MnCu4Te4 in I-42m, #121, (0 0 1) slab, t_film = 17.7 Å | PET-OMat-S (machine-learned potential) | specific surface energy: 0.46 J/m2
InSc2N in P63/mmc, #194, (10-10) slab, t_film = 5.6 Å | LDA (remark: doubtful: it includes the strain energy of another functional's geometry) | specific surface energy: 1.92 J/m2
Au2Sr2PAs in P-6m2, #187, (11-20) slab, t_film = 8.8 Å | PBEsol | specific surface energy: 0.87 J/m2
Sn2CaTe3 in P-3m1, #164, (11-20) slab, t_film = 11.1 Å | LDA (remark: doubtful: it includes the strain energy of another functional's geometry) | specific surface energy: 0.57 J/m2
B5As3Sb2 in C2, #5, (1 0 0) slab, t_film = 15.7 Å | r2SCAN+D3(BJ) | specific surface energy: 1.92 J/m2
ZrAuZn2 in F-43m, (110) surface, 11.4 Å film | HSE06 (remark: doubtful: it includes the strain energy of another functional's geometry) | specific surface energy: 1.25 J/m2
SnS2 in I-42d, #122, (1 1 0) slab, t_film = 6.1 Å | sX-LDA (remark: doubtful: it includes the strain energy of another functional's geometry) | specific surface energy: 0.37 J/m2
Hf2MgC in R3m, #160, (11-20) slab, t_film = 8.1 Å | HSE06 (remark: doubtful: it includes the strain energy of another functional's geometry) | specific surface energy: 2.08 J/m2
AlPtSc in Pnma, #62, (0 0 1) slab, t_film = 7.5 Å | SevenNet-l3i5 (machine-learned potential) | specific surface energy: 1.22 J/m2
Ni5Pd in P-62m, #189, (10-10) slab, t_film = 15.1 Å | HSE06 (remark: doubtful: it includes the strain energy of another functional's geometry) | specific surface energy: 1.45 J/m2
SnCdPb3Te5 in Cm, #8, (0 1 0) slab, t_film = 9.0 Å | PBEsol | specific surface energy: 0.28 J/m2
SnIn2Au2Pd3 in R3m, #160, (11-20) slab, t_film = 11.1 Å | HSE06 (remark: doubtful: it includes the strain energy of another functional's geometry) | specific surface energy: 0.74 J/m2
Mo2O3 in R-3c, (10-11) surface, 9.7 Å film | r2SCAN | specific surface energy: 2.38 J/m2
Ir2BaAs2 in I4/mmm, #139, (1 0 0) slab, t_film = 6.1 Å | LDA (remark: doubtful: it includes the strain energy of another functional's geometry) | specific surface energy: 1.28 J/m2
Al5Ni4Rh in P4/mmm, #123, (1 1 0) slab, t_film = 8.2 Å | SG4 (remark: doubtful: it includes the strain energy of another functional's geometry) | specific surface energy: 1.94 J/m2
Zr8La in I4/mmm, #139, (0 0 1) slab, t_film = 9.0 Å | PBEsol | specific surface energy: 1.43 J/m2
GaNa4I5 in C2/m, #12, (1 0 0) slab, t_film = 19.7 Å | HSE06 | specific surface energy: 0.25 J/m2
Ti3SiO in Cmcm, (110) surface, 9.0 Å film | SevenNet-l3i5 (machine-learned potential) | specific surface energy: 1.65 J/m2
PtScMg in P-62m, #189, (10-10) slab, t_film = 12.3 Å | HSE06 (remark: doubtful: it includes the strain energy of another functional's geometry) | specific surface energy: 1.29 J/m2
Zn2Hg2CdTe5 in I-4m2, #119, (1 0 0) slab, t_film = 4.5 Å | r2SCAN | specific surface energy: 0.19 J/m2
Rb2VCl4Br2 in I4/mmm, (101) surface, 11.5 Å film | MACE-MPA-0 (machine-learned potential) | specific surface energy: 0.05 J/m2
YMg5 in R32, #155, (10-10) slab, t_film = 6.4 Å | HSE06 (remark: doubtful: it includes the strain energy of another functional's geometry) | specific surface energy: 0.67 J/m2
rutile VO2 in P42/mnm, #136, (1 0 0) slab, t_film = 4.5 Å | PET-OMat-S (machine-learned potential) | specific surface energy: 1.00 J/m2
Cd6SSe5 in P31m, #157, (10-10) slab, t_film = 19.2 Å | SevenNet-0+D3(BJ) (machine-learned potential) | specific surface energy: 0.43 J/m2
Mo2Ta in P4/mmm, #123, (1 1 0) slab, t_film = 4.5 Å | LDA (remark: doubtful: it includes the strain energy of another functional's geometry) | specific surface energy: 3.13 J/m2
GaScO3 in C2/c, #15, (0 0 1) slab, t_film = 5.3 Å | PBEsol | specific surface energy: 1.32 J/m2
AuLaAs in P3m1, #156, (11-20) slab, t_film = 8.8 Å | HSE06 (remark: doubtful: it includes the strain energy of another functional's geometry) | specific surface energy: 0.84 J/m2
AlLa2Si in Amm2, #38, (0 1 0) slab, t_film = 6.7 Å | PBEsol | specific surface energy: 1.22 J/m2
GaLa4Sb in C2/c, #15, (1 0 0) slab, t_film = 4.1 Å | HSE06 (remark: doubtful: it includes the strain energy of another functional's geometry) | specific surface energy: 1.00 J/m2
AuAsTe in Cm, #8, (0 1 0) slab, t_film = 10.0 Å | mBEEF (remark: doubtful: it includes the strain energy of another functional's geometry) | specific surface energy: 0.67 J/m2
Zr2HfC3 in I4/mmm, #139, (1 1 0) slab, t_film = 9.3 Å | r2SCAN | specific surface energy: 1.78 J/m2
CaF2 in Fm-3m, (311) surface, 6.5 Å film | PBEsol | specific surface energy: 0.89 J/m2; vs lab value: CaF2 (Fm-3m): surface energy = 0.45 J/m² (experimental)